{"compound": "Mo2S3Se", "space_group": "Cm, no. 8", "method": "HSE06", "calculated smallest valence-to-conduction band gap at the same k-point [eV]": 2.019}
{"compound": "AlB2-type B2Zr", "space_group": "P6/mmm, no. 191", "system": "O_B defect, site fraction 1/16", "method": "GGA-PBE", "average DOS within approximately ±0.4 eV of the Fermi level [states/eV per atom]": 0.174}
{"compound": "AsIn3PSb (010) surface", "space_group": "Imm2, no. 44", "system": "8.9 Å slab", "method": "GGA-PBEsol", "VBM depth below vacuum [eV]": 4.71}
{"compound": "GaSeTeTl", "space_group": "P3m1, no. 156", "system": "two-dimensional (2D) nanosheet, 1-layer slab", "method": "PET-OMat-S+D3(BJ) (machine-learned potential)", "ΔH_f [eV per atom]": -0.15}
{"compound": "LaPd2Sb2 (100) surface", "space_group": "P4/nmm, no. 129", "system": "7.0 Å slab", "method": "r²SCAN", "work function [eV]": 4.14}
{"compound": "Na2LiN3C3O3", "space_group": "Cm", "method": "GW (G0W0@PBE)", "calculated electronic band gap [eV]": 7.63}
{"compound": "CoPW", "space_group": "Pnma, no. 62", "method": "MACE-MPA-0 (machine-learned potential)", "volume [Å³ per atom]": 12.0}
{"compound": "Bi4Te3S3", "system": "sheet", "method": "PBE+D3(BJ)", "remark": "doubtful: it includes the strain energy of another functional's geometry", "enthalpy of mixing from the two-dimensional end members Bi2Te3 and Bi2S3 of the same structure type [meV per atom]": 40.34}
{"compound": "HfMgB4", "space_group": "Immm", "method": "PET-MAD-S 1.6 (machine-learned potential)", "G_H [GPa]": 142.0, "Hill-averaged Young's modulus [GPa]": 329.6, "maximum phonon frequency at Γ (simulation cell) [1/cm]": 688.8, "MgB2–HfB2 mixing energy (P6/mmm endmembers as reference) [meV per atom]": 8.506, "polycrystalline Poisson's ratio ν (Hill average)": 0.161, "polycrystalline P-wave velocity [km/s]": 7.088}
{"compound": "As3Ga2In (100) surface", "space_group": "I-4m2, no. 119", "system": "8.3 Å slab", "method": "rVV10", "VBM depth below vacuum [eV]": 4.93}
{"compound": "WNbS2Se2", "space_group": "P3m1", "system": "N substituting for Se (next to 3 Nb), 1 in 8", "method": "PBE+D3(BJ)", "energy of substitution [eV]": 0.96}
{"compound": "O6PbSnTiZr", "space_group": "Pmm2, no. 25", "method": "HSE03", "remark": "doubtful: it includes the strain energy of another functional's geometry", "Pb2ZrTiO6–Sn2ZrTiO6 mixing energy (P4mm endmembers as reference) [meV per atom]": -0.998}
{"compound": "CN3Zr4", "space_group": "C2/m, no. 12", "method": "SevenNet-0 (machine-learned potential)", "ΔH_f [eV per atom]": -1.54}
{"compound": "CdMg2O6Zn3", "space_group": "Cm, no. 8", "method": "r²SCAN", "volume [Å³ per atom]": 12.5}
{"compound": "HfSSe", "space_group": "R3m, no. 160", "system": "two-dimensional (2D) nanosheet, N = 3 layers", "method": "SevenNet-l3i5+D3(BJ) (machine-learned potential)", "cleavage energy [J/m^2]": 0.43}
{"compound": "AsO8PSc2", "space_group": "I-4m2, no. 119", "method": "PW91", "directionally averaged hole effective mass (harmonic mean) [m_e]": 2.849}